DFT results

Formula  Symmetry  Case  experiment  Method  Result
T2-V5SiB2  -  -  -  r²SCAN  mass density 5.71 g/cm^3; E_compound − E_competing phases -41 meV atom⁻¹; cohesive energy (E_coh) 5.81 eV atom⁻¹; density of states at the Fermi level 0.42 per eV per atom
CrV7O8  C2/m, #12  -  -  r2SCAN+U  mass density 5.44 g/cm^3
TlPb2InSe4  Cmcm, #63  -  -  r2SCAN+rVV10  mass density 7.20 g/cm^3; cohesive energy (E_coh) 3.33 eV atom⁻¹
Fe8As  R-3, #148  -  -  r²SCAN  mass density 8.04 g/cm^3; E_compound − E_competing phases -4 meV atom⁻¹; cohesive energy (E_coh) 4.51 eV atom⁻¹; density of states at the Fermi level 0.50 per eV per atom
SrCaPb  Pnma  -  -  r²SCAN  mass density 5.19 g/cm^3; E_compound − E_competing phases -45 meV atom⁻¹; cohesive energy (E_coh) 2.99 eV atom⁻¹
Cr(SO4)F  P4/n, #85  -  -  r2SCAN+U  mass density 3.71 g/cm^3; E_compound − E_competing phases 21 meV atom⁻¹
Ta3Ni4Bi2  I4/mmm, #139  -  -  r²SCAN  mass density 12.43 g/cm^3; E_compound − E_competing phases 156 meV atom⁻¹; cohesive energy (E_coh) 5.31 eV atom⁻¹; density of states at the Fermi level 0.55 per eV per atom
MgMnF4  I41md, #109  -  -  r2SCAN+U  mass density 3.58 g/cm^3; E_compound − E_competing phases 11 meV atom⁻¹
Li2MgCdAs2  P-4m2, #115  -  -  r²SCAN  mass density 4.15 g/cm^3; E_compound − E_competing phases 2 meV atom⁻¹; cohesive energy (E_coh) 2.69 eV atom⁻¹
HoRhSi  I41md, #109  -  -  r²SCAN  mass density 8.44 g/cm^3; E_compound − E_competing phases 90 meV atom⁻¹; density of states at the Fermi level 0.46 per eV per atom
Mg3Au  Pmmn, #59  -  -  r²SCAN  mass density 5.93 g/cm^3; E_compound − E_competing phases 68 meV atom⁻¹; cohesive energy (E_coh) 2.51 eV atom⁻¹; density of states at the Fermi level 0.31 per eV per atom
W2CoBeSi2  Ama2  -  -  r²SCAN  mass density 11.63 g/cm^3; E_compound − E_competing phases -16 meV atom⁻¹; cohesive energy (E_coh) 5.98 eV atom⁻¹; density of states at the Fermi level 0.38 per eV per atom
FeSi-type TcSi  -  -  density 7.848 g/cm³ (X-ray)  r²SCAN  mass density 7.84 g/cm^3; cohesive energy (E_coh) 5.99 eV atom⁻¹; density of states at the Fermi level 0.68 per eV per atom
shandite-type Ni3Pb2Se2  R-3m, #166  -  -  GGA-PBE  mass density 9.09 g/cm^3; E_compound − E_competing phases 83 meV atom⁻¹; cohesive energy (E_coh) 3.87 eV atom⁻¹; density of states at the Fermi level 0.61 per eV per atom
KDyS2  R-3m  -  -  r2SCAN+rVV10  mass density 4.35 g/cm^3; E_compound − E_competing phases -208 meV atom⁻¹
Pd3Sb  Pmma, #51  -  -  r²SCAN  mass density 11.28 g/cm^3; E_compound − E_competing phases 40 meV atom⁻¹; cohesive energy (E_coh) 4.10 eV atom⁻¹; density of states at the Fermi level 0.51 per eV per atom
YScGe2  Amm2, #38  -  -  r²SCAN  mass density 5.52 g/cm^3; E_compound − E_competing phases 32 meV atom⁻¹; cohesive energy (E_coh) 4.88 eV atom⁻¹; density of states at the Fermi level 0.47 per eV per atom
SrIr4B4  I4/m, #87  -  -  r²SCAN  mass density 12.61 g/cm^3; E_compound − E_competing phases 77 meV atom⁻¹; cohesive energy (E_coh) 6.56 eV atom⁻¹; density of states at the Fermi level 0.36 per eV per atom
RbCaCrF5  Pmmm, #47  -  -  r2SCAN+U+rVV10  mass density 2.95 g/cm^3; E_compound − E_competing phases 139 meV atom⁻¹
CaMoO4  P4/nbm, #125  -  CaMoO4 (powellite, I41/a): density 4.34 g/cm³  r²SCAN  mass density 4.33 g/cm^3; E_compound − E_competing phases 43 meV atom⁻¹; cohesive energy (E_coh) 5.89 eV atom⁻¹
KMnO4  I41/a  no spin  KMnO4 (Pnma): cohesive energy 2203.8 kJ/mol (298 K); KMnO4 (orthorhombic, Pnma): density 2.7 g/cm³ (298 K)  GGA-PBE  mass density 2.54 g/cm^3; cohesive energy (E_coh) 4.43 eV atom⁻¹
FeV2S6  C2/m, #12  -  -  r²SCAN  mass density 3.49 g/cm^3; E_compound − E_competing phases 97 meV atom⁻¹; cohesive energy (E_coh) 4.30 eV atom⁻¹; density of states at the Fermi level 0.10 per eV per atom
KAcF4  Pmn21, #31  -  -  r²SCAN  mass density 5.39 g/cm^3; E_compound − E_competing phases 26 meV atom⁻¹; cohesive energy (E_coh) 5.34 eV atom⁻¹
PdSe2Br6  P-1, #2  -  -  optB86b-vdW  mass density 4.53 g/cm^3; E_compound − E_competing phases 14 meV atom⁻¹